Cu4PdTa [F-43m, cubic] | BLYP | ΔHf: -0.07 eV per atom